Calculated properties

With r²SCAN, we obtain for Sn on Si's site at the Si core of the Frank partial of vacancy type in SiC in P63mc (4H polytype, Burgers vector 1/4[0001], line along ⟨11-20⟩, fault plane (0001), lowest core structure found, one defect per 12.3 Å of line) a d_NN(Sn) at the dislocation core, q = 0 of 2.14 angstrom, a Löwdin charge on Sn at the dislocation core in charge state 0 of 1.02 e, a core-centre distance of the minimum-energy site, charge 0 of 2.0 angstrom and an excess Voronoi volume of its most stable site in the clean dislocation core, for charge state 0 of 13.7 %.